* ordered LiIn0.5Ga0.5O2 [I-4]: MACE-MPA-0 (machine-learned potential) K0 83 GPa
* ordered Cd0.2Zn0.8Se [R3m], -2.25% biaxial strain in the (0001) plane: r²SCAN (remark: without LO-TO splitting) ω_max(Γ) 247 cm^-1